Computed values

| formula | space group | system | expt. | theory | computed VBM–CBM gap [eV] |
|---|---|---|---|---|---|
| InKS2 | R3m, no. 160 | fixed TlInS2 cell | - | SCAN | 2.48 |
| CsMgAuSe2 | Cmme | - | - | HSE06 hybrid DFT | 3.12 |
| Zn4MgSe3Te2 | R3m, no. 160 | +1% isotropic strain within the (0001) plane | - | HSE06 hybrid DFT | 1.57 |
| ceria (CeO2) | - | +1.5% isotropic strain within the (111) plane | unstrained CeO2 (Fm-3m): band gap = 3.19 eV | LAK | 2.11 |
| Zn3Cd2MgSe6 | P3m1, no. 156 | - | - | B3LYP | 2.00 |
| magnesium cyanamide | R-3m, no. 166 | - | - | HSE06 hybrid DFT | 5.12 |
| PbSc2Ge | Pm, no. 6 | - | - | DFT (PBEsol) | 0.00 |
| Cd2Cs2SSe2 | C2/m, no. 12 | fixed Rb2Cd2SSe2 cell | - | optB88-vdW | 1.44 |